{"compound": "clean Ru(0001)", "system": "reaction [C2H5O]* + HfCp(NMe2)3 → NMe2* + [C2H5O]Hf(C5H5)(NMe2)2 (HfCp(NMe2)3 = (cyclopentadienyl)tris(dimethylamido)hafnium) at a full inhibitor layer of ethanol (bound by EtOH → C2H5O* + ½ H2; 5.7 per nm²), less one molecule per cell,, 1.57 nm² cell, gas at 10 Pa", "method": "transition-state theory on rev-vdW-DF2//r2SCAN+rVV10", "remark": "not checked against measurements; from a constrained structure, not a true saddle; the products lie above the transition state; with estimated vibrations", "Arrhenius activation energy of the reaction from the adsorbed state at 250 °C [eV]": 0.92, "log10 of the forward rate constant from the adsorbed state (s⁻¹) at 250 °C": -0.5, "decadic logarithm of the reverse reaction rate constant, k in s⁻¹, at 250 °C": 5.9, "decadic logarithm of the reaction probability per incident molecule at 250 °C": -15.0}
{"compound": "a-SiO2 with a surface OH coverage of 4.1 per nm²", "system": "reaction O-H* + Ru(EtCp)2 → O-Ru(EtCp)* + EtCpH (Ru(EtCp)2 = bis(ethylcyclopentadienyl)ruthenium) at a full inhibitor layer of butyl(dimethylamino)dimethylsilane (bound by SiMe2(nBu)(NMe2) + H* → SiC6H15* + C2H7N; 2.1 per nm²), 1.45 nm² cell, gas at 10 Pa", "method": "transition-state theory on r2SCAN+rVV10", "remark": "not checked against measurements; an unconfirmed saddle; one patch of a glass that a learned potential made; the slab has a lower form; with estimated vibrations", "Arrhenius activation energy of the reaction from the adsorbed state at 250 °C [eV]": 2.57, "log10 of the forward prefactor in s⁻¹ at 250 °C, with the adsorbed state as the initial state": 11.1, "log10 of the forward rate constant from the adsorbed state (s⁻¹) at 250 °C": -13.7, "decadic logarithm of the reverse reaction rate constant, k in s⁻¹, at 250 °C": 8.7, "decadic logarithm of the reaction probability per incident molecule at 250 °C": -26.0}
{"compound": "a-TiO2 with a surface OH coverage of 4.1 per nm²", "system": "reaction O-H* + Ru(tmm)(CO)3 → O-Ru(CO)3(tmm·H)* (Ru(tmm)(CO)3 = tricarbonyl(trimethylenemethane)ruthenium) at a full inhibitor layer of bis(dimethylamino)dimethylsilane (bound by SiMe2(NMe2)2 + H* → SiC4H12N* + C2H7N; 2.0 per nm²), less one molecule per cell,, 1.46 nm² cell, gas at 10 Pa", "method": "transition-state theory on r2SCAN+rVV10", "remark": "not checked against measurements; one patch of a glass that a learned potential made; with estimated vibrations", "Arrhenius activation energy of the reaction from the adsorbed state at 250 °C [eV]": 1.16, "log10 of the forward prefactor in s⁻¹ at 250 °C, with the adsorbed state as the initial state": 12.8, "log10 of the forward rate constant from the adsorbed state (s⁻¹) at 250 °C": 1.7, "decadic logarithm of the reverse reaction rate constant, k in s⁻¹, at 250 °C": 2.4, "log10(forward TOF / s⁻¹) at 250 °C, without the back reaction": -5.3}
{"compound": "pristine (100) surface of TiN", "system": "reaction MoO2Br2 → MoO2Br* + Br* at a full inhibitor layer of acetylacetone (enol) (bound by Hacac → C5H7O2* + ½ H2; 3.4 per nm²), 1.78 nm² cell, gas at 10 Pa", "method": "transition-state theory on r2SCAN+rVV10", "remark": "not checked against measurements; from a constrained structure, not a true saddle; its electronic state is in doubt; the adsorbed precursor is ionized, so this holds only at about one per cell; with estimated vibrations", "Arrhenius activation energy of the reaction from the adsorbed state at 400 °C [eV]": 0.88, "log10 of the forward prefactor in s⁻¹ at 400 °C, with the adsorbed state as the initial state": 11.1, "log10 of the forward rate constant from the adsorbed state (s⁻¹) at 400 °C": 4.5, "log10(forward TOF / s⁻¹) at 400 °C, without the back reaction": -0.8}
{"compound": "amorphous Si2N2O surface model with NH2, OH and NH groups at respective areal densities of 1.7, 3.4 and 3.4 nm⁻²", "system": "reaction Ge2H6 → Ge2H5* + H* (with the H going to the surface's N or O, opening one of the surface's Si-N bonds), 1.18 nm² cell, gas at 10 Pa", "method": "transition-state theory on optB88-vdW//r2SCAN+rVV10", "remark": "r2SCAN+rVV10 missed its lab check on sticking probabilities; an unconfirmed saddle; its edge-sharing tetrahedra may be unusually reactive; one patch of a glass that a learned potential made; the saddle may be that of another motion; the slab has a lower form; with estimated vibrations", "Arrhenius activation energy of the reaction from the adsorbed state at 250 °C [eV]": 1.51, "log10 of the forward rate constant from the adsorbed state (s⁻¹) at 250 °C": -3.4, "decadic logarithm of the reverse reaction rate constant, k in s⁻¹, at 250 °C": 2.3, "log10(forward TOF / s⁻¹) at 250 °C, without the back reaction": -10.6}
{"compound": "a-Al2O3 with a surface OH coverage of 7.2 per nm²", "system": "reaction C2H3O2* + H2 → AcOH + H* at a full inhibitor layer of acetic acid (bound by AcOH + OH* → C2H3O2* + H2O; 5.4 per nm²), 1.11 nm² cell, gas at 10 Pa", "method": "transition-state theory on rev-vdW-DF2//r2SCAN+rVV10", "remark": "r2SCAN+rVV10 missed its lab check on layers' densities and losses; one patch of a glass that a learned potential made; the reference surface relaxed to a lower form; the slab has a lower form", "Arrhenius activation energy of the reaction from the adsorbed state at 250 °C [eV]": 1.34, "log10 of the forward rate constant from the adsorbed state (s⁻¹) at 250 °C": -2.6, "decadic logarithm of the reaction probability per incident molecule at 250 °C": -15.9}
{"compound": "hydroxylated m-ZrO2(-111), bridging OH coverage 4.5 nm⁻²", "system": "reaction O-H* + HfCl4 → O-HfCl3* + HCl at a full inhibitor layer of bis(dimethylamino)dimethylsilane (bound by SiMe2(NMe2)2 + H* → SiC4H12N* + C2H7N; 2.3 per nm²), less one molecule per cell,, 1.33 nm² cell, gas at 10 Pa", "method": "transition-state theory on r2SCAN+rVV10", "remark": "not checked against measurements; with estimated vibrations", "Arrhenius activation energy of the reaction from the adsorbed state at 250 °C [eV]": 1.13, "log10 of the forward prefactor in s⁻¹ at 250 °C, with the adsorbed state as the initial state": 13.1, "log10 of the forward rate constant from the adsorbed state (s⁻¹) at 250 °C": 2.2, "decadic logarithm of the reverse reaction rate constant, k in s⁻¹, at 250 °C": 8.4, "E_a,des of the gaseous product at 250 °C (Arrhenius) [eV]": 0.28, "log10 of the pre-exponential factor for product desorption in s⁻¹ at 250 °C": 15.2}
{"compound": "clean Cu(111)", "system": "reaction Hf(OtBu)4 → C16H35HfO4* + H* (by C-H scission; Hf(OtBu)4 = tetrakis(tert-butoxo)hafnium) at a full inhibitor layer of aniline (bound by aniline → C6H6N* + ½ H2; 5.4 per nm²), less one molecule per cell,, 1.48 nm² cell, gas at 10 Pa", "method": "transition-state theory on rev-vdW-DF2//r2SCAN+rVV10", "remark": "not checked against measurements; with estimated vibrations", "Arrhenius activation energy of the reaction from the adsorbed state at 250 °C [eV]": 3.13, "log10 of the forward rate constant from the adsorbed state (s⁻¹) at 250 °C": -18.5, "decadic logarithm of the reverse reaction rate constant, k in s⁻¹, at 250 °C": 9.3, "decadic logarithm of the reaction probability per incident molecule at 250 °C": -33.4}
{"compound": "clean W(110)", "system": "reaction MoCl5 → MoCl5* (between the inhibitors) at a full inhibitor layer of hexanethiol (bound by HexSH → C6H13S* + ½ H2; 6.1 per nm²), less one molecule per cell,, 1.48 nm² cell, gas at 10 Pa", "method": "transition-state theory on optB88-vdW//r2SCAN+rVV10", "remark": "not checked against measurements; each molecule is taken to wait as the bound ion; from a constrained structure, not a true saddle; the adsorbed precursor is ionized, so this holds only at about one per cell; the inhibitors move aside, over an unknown barrier; the reference layer relaxed to a lower form; the top may be a constrained point on the way into the layer; with estimated vibrations", "Arrhenius activation energy of the reaction from the adsorbed state at 400 °C [eV]": 1.42, "log10 of the forward rate constant from the adsorbed state (s⁻¹) at 400 °C": 1.5}
{"compound": "amorphous Si3N4 with surface densities of 4.3 NH2 and 4.3 NH per nm²", "system": "reaction NH2* + MeSH → SMe* + NH3 (MeSH = methanethiol), 1.16 nm² cell, gas at 10 Pa", "method": "transition-state theory on HSE06-D3(BJ)//r2SCAN+rVV10", "remark": "r2SCAN+rVV10 missed its lab check on sticking probabilities; its edge-sharing tetrahedra may be unusually reactive; one patch of a glass that a learned potential made; the slab has a lower form", "Arrhenius activation energy of the reaction from the adsorbed state at 250 °C [eV]": 1.16, "log10 of the forward rate constant from the adsorbed state (s⁻¹) at 250 °C": 0.6, "decadic logarithm of the reverse reaction rate constant, k in s⁻¹, at 250 °C": 0.1, "decadic logarithm of the reaction probability per incident molecule at 250 °C": -9.6}
{"compound": "clean Mo(110)", "system": "reaction Ru(EtCp)2 → C14H17Ru* + H* (by C-H scission; Ru(EtCp)2 = bis(ethylcyclopentadienyl)ruthenium) at a full inhibitor layer of butanal (bound by butanal → C4H7O* + ½ H2; 5.9 per nm²), less one molecule per cell,, 1.54 nm² cell, gas at 10 Pa", "method": "transition-state theory on r2SCAN+rVV10", "remark": "not checked against measurements; with estimated vibrations", "Arrhenius activation energy of the reaction from the adsorbed state at 250 °C [eV]": 1.60, "log10 of the forward prefactor in s⁻¹ at 250 °C, with the adsorbed state as the initial state": 12.9, "log10 of the forward rate constant from the adsorbed state (s⁻¹) at 250 °C": -2.5, "decadic logarithm of the reverse reaction rate constant, k in s⁻¹, at 250 °C": 5.4, "decadic logarithm of the reaction probability per incident molecule at 250 °C": -15.1}
{"compound": "amorphous MoO3 surface bearing 4.1 OH groups per square nanometer, a model of the native oxide on Mo metal", "system": "reaction O-H* + SiMe3(NMe2) → O-SiMe3* + HNMe2 (SiMe3(NMe2) = (dimethylamino)trimethylsilane), 1.46 nm² cell, gas at 10 Pa", "method": "transition-state theory on HSE06-D3(BJ)//r2SCAN+rVV10", "remark": "r2SCAN+rVV10 missed its lab check on sticking probabilities; a lower, reacted state exists; an electron probably moves on adsorption; from a constrained structure, not a true saddle; one patch of a glass that a learned potential made; the adsorbed molecule is an ion; with estimated vibrations", "Arrhenius activation energy of the reaction from the adsorbed state at 250 °C [eV]": 0.37, "log10 of the forward rate constant from the adsorbed state (s⁻¹) at 250 °C": 7.1}
{"compound": "wurtzite CoO(0001) with 5.7 bridging OH per nm² (a model of cobalt's native oxide)", "system": "reaction [C2H3O2]* + Ru(tmm)(CO)3 → [C2H3O2]Ru(tmm)(CO)2* + CO (Ru(tmm)(CO)3 = tricarbonyl(trimethylenemethane)ruthenium) at a full inhibitor layer of acetic acid (bound by AcOH + OH* → C2H3O2* + H2O; 5.7 per nm²), 1.40 nm² cell, gas at 10 Pa", "method": "transition-state theory on optB88-vdW//r2SCAN+rVV10", "remark": "not checked against measurements; an unconfirmed saddle; this method nearly closes the oxide's gap; with estimated vibrations", "Arrhenius activation energy of the reaction from the adsorbed state at 250 °C [eV]": 2.04, "log10 of the forward rate constant from the adsorbed state (s⁻¹) at 250 °C": -6.6, "decadic logarithm of the reverse reaction rate constant, k in s⁻¹, at 250 °C": 8.4, "decadic logarithm of the reaction probability per incident molecule at 250 °C": -19.8}
{"compound": "clean Pt(111)", "system": "reaction HfI4 → HfI3* + I*, 1.07 nm² cell, gas at 10 Pa", "method": "transition-state theory on r2SCAN+rVV10", "remark": "this method missed its lab check on sticking probabilities; its electronic state is in doubt", "Arrhenius activation energy of the reaction from the adsorbed state at 250 °C [eV]": 0.11, "log10 of the forward prefactor in s⁻¹ at 250 °C, with the adsorbed state as the initial state": 12.1, "log10 of the forward rate constant from the adsorbed state (s⁻¹) at 250 °C": 11.1, "decadic logarithm of the reverse reaction rate constant, k in s⁻¹, at 250 °C": 8.5, "log10(forward TOF / s⁻¹) at 250 °C, without the back reaction": 3.9}
{"compound": "disordered RuO2 layer on Ru(0001), with 3.8 OH per nm² (a model of ruthenium's native oxide)", "system": "reaction O-[C3H9Si]* + MoCl5 → O-MoCl4* + [C3H9Si]Cl at a full inhibitor layer of (dimethylamino)trimethylsilane (bound by SiMe3(NMe2) + H* → SiC3H9* + C2H7N; 2.5 per nm²), 1.57 nm² cell, gas at 10 Pa", "method": "transition-state theory on rev-vdW-DF2//r2SCAN+rVV10", "remark": "not checked against measurements; from a constrained structure, not a true saddle; its electronic state is in doubt; one patch of a glass that a learned potential made; other bonds change too; with estimated vibrations", "Arrhenius activation energy of the reaction from the adsorbed state at 400 °C [eV]": 2.08, "log10 of the forward rate constant from the adsorbed state (s⁻¹) at 400 °C": -4.5, "decadic logarithm of the reverse reaction rate constant, k in s⁻¹, at 400 °C": -9.4, "decadic logarithm of the reaction probability per incident molecule at 400 °C": -18.0}
{"compound": "a-HfO2 with a surface OH coverage of 6.7 per nm²", "system": "reaction O-H* + Hf(OtBu)4 → O-Hf(OtBu)3* + tBuOH (Hf(OtBu)4 = tetrakis(tert-butoxo)hafnium) at a full inhibitor layer of butylphosphonic acid (bound by BuPO3H2 + OH* → PC4H10O3* + H2O; 3.3 per nm²), less one molecule per cell,, 1.19 nm² cell, gas at 10 Pa", "method": "transition-state theory on rev-vdW-DF2//r2SCAN+rVV10", "remark": "not checked against measurements; a surface atom is drawn up, over an unknown barrier; an unconfirmed saddle; crowded by its periodic images; one patch of a glass that a learned potential made; with estimated vibrations", "Arrhenius activation energy of the reaction from the adsorbed state at 250 °C [eV]": 0.85, "log10 of the forward rate constant from the adsorbed state (s⁻¹) at 250 °C": 4.1}
{"compound": "model native oxide of W: a-WO3, 4.1 OH nm⁻²", "system": "reaction MoCl5 → MoCl4* + Cl* at a full inhibitor layer of (dimethylamino)trimethylsilane (bound by SiMe3(NMe2) + H* → SiC3H9* + C2H7N; 2.7 per nm²), 1.46 nm² cell, gas at 10 Pa", "method": "transition-state theory on r2SCAN+rVV10", "remark": "not checked against measurements; a higher saddle may lie on the way; an unconfirmed saddle; one patch of a glass that a learned potential made; with estimated vibrations", "Arrhenius activation energy of the reaction from the adsorbed state at 400 °C [eV]": 1.03, "log10 of the forward prefactor in s⁻¹ at 400 °C, with the adsorbed state as the initial state": 11.1, "log10 of the forward rate constant from the adsorbed state (s⁻¹) at 400 °C": 3.4, "log10(forward TOF / s⁻¹) at 400 °C, without the back reaction": -6.6}
{"compound": "a-Ta2O5 with a surface OH coverage of 4.7 per nm²", "system": "reaction O-H* + Mo(C6H6)2 → O-Mo(C6H6)(C6H6·H)*, 1.27 nm² cell, gas at 10 Pa", "method": "transition-state theory on HSE06-D3(BJ)//r2SCAN+rVV10", "remark": "r2SCAN+rVV10 missed its lab check on sticking probabilities; a lower path may exist; one patch of a glass that a learned potential made; the slab has a lower form", "Arrhenius activation energy of the reaction from the adsorbed state at 250 °C [eV]": 1.24, "log10 of the forward rate constant from the adsorbed state (s⁻¹) at 250 °C": -0.1, "decadic logarithm of the reverse reaction rate constant, k in s⁻¹, at 250 °C": 2.7}
{"compound": "bare Co(0001)", "system": "reaction Hacac → C5H7O2* + H* (by C-H scission; Hacac = acetylacetone (enol)), 0.84 nm² cell, gas at 10 Pa", "method": "transition-state theory on r2SCAN+rVV10", "remark": "this method missed its lab check on sticking probabilities", "Arrhenius activation energy of the reaction from the adsorbed state at 250 °C [eV]": 0.38, "log10 of the forward prefactor in s⁻¹ at 250 °C, with the adsorbed state as the initial state": 12.4, "log10 of the forward rate constant from the adsorbed state (s⁻¹) at 250 °C": 8.7, "decadic logarithm of the reverse reaction rate constant, k in s⁻¹, at 250 °C": 4.4, "decadic logarithm of the reaction probability per incident molecule at 250 °C": 0.0}
{"compound": "4H-SiC(0001), with one OH on each top Si atom", "system": "reaction O-H* + MoO2Cl2 → O-MoO2Cl* + HCl, 0.98 nm² cell, gas at 10 Pa", "method": "transition-state theory on HSE06-D3(BJ)//r2SCAN+rVV10", "remark": "r2SCAN+rVV10 missed its lab check on sticking probabilities; a higher saddle may lie on the way; a lower path may exist; on the hexagonally stacked one of this polytype's two terraces", "Arrhenius activation energy of the reaction from the adsorbed state at 250 °C [eV]": 0.54, "log10 of the forward rate constant from the adsorbed state (s⁻¹) at 250 °C": 5.1, "decadic logarithm of the reverse reaction rate constant, k in s⁻¹, at 250 °C": 1.5, "decadic logarithm of the reaction probability per incident molecule at 250 °C": -7.4}